Computed values

gaseous OsOCl3⁺, triplet, cation of: trichlorooxoosmium | B2GP-PLYP-D3(BJ)//ωB97X-D3(BJ) (remark: the singlet is spin-contaminated, so the true gap is probably about twice this) | S–T gap E_singlet − E_triplet (without ZPVE) 0.17 eV
the aqueous cleavage of the Si-Cl bond of Si(SiH3)3-Cl (a cluster model of silicon after a halogen's etch) by F⁻, 4 further explicit waters, etchant at 1 mol/L, associative path | LC-ωPBE-D3(BJ)/SMD//B3LYP-D4 (remark: this method missed its lab check) | ΔG(separated reactants → reactant complex) at 25 °C 28.5 kJ/mol | ΔG of the adduct intermediate with respect to the separate reactants at 25 °C -15.2 kJ/mol | Gibbs energy ΔG of the post-reactive complex relative to the reactants at infinite separation (25 °C) -25.5 kJ/mol